Computed values

compound, symmetry, system, functional, remark, E_surf [J/m2], experiment
rock-salt NaCl(1 1 0) surface, Fm-3m, 5.9 Å film, WC, doubtful: it includes the strain energy of another functional's geometry, 0.40, "NaCl (Fm-3m): surface energy = 0.3 J/m² (in air, splitting)"
Al4PAsSb2(0 1 0) surface, Cm, 10.4 Å film, PBEsol, -, 0.63, -
Ga3Al2P4As(0 1 0) surface, Cm, 7.8 Å film, PBE, doubtful: it includes the strain energy of another functional's geometry, 0.77, -
rutile tin(IV) oxide(0 0 1) surface, P4_2/mnm, 4.9 Å film, PBE, -, 1.93, -